First-principles data

PBEsol on HSE06 geometries run on rutile tin dioxide (P4₂/mnm), Mg-for-Sn substitution (MgSn), charge -1, spin 1/2, about Cs symmetry, nucleus: Sn with 6 O at 1.99 to 2.17 Å, 2.17 Å from the atom with the most spin (remark: the isotropic part lacks core polarization) finished: ¹¹⁹Sn isotropic hyperfine parameter = 152 MHz, anisotropic ¹¹⁹Sn hyperfine coupling constant b (A∥ = a + 2b) = 3.84 MHz